DFT results

With RPA@r2SCAN, we obtain for monoclinic Zn2CdC3N6 (C2/m, #12) an energy relative to the composition-weighted average of CdCN2 and ZnCN2 in their R-3m forms of 3.873 meV atom⁻¹.

With HSE, we obtain for rhombohedral ZnCd3C4N8 (R-3m, #166) (remark: doubtful: it includes the strain energy of another functional's geometry) an energy relative to the composition-weighted average of CdCN2 and ZnCN2 in their R-3m forms of 12.35 meV atom⁻¹.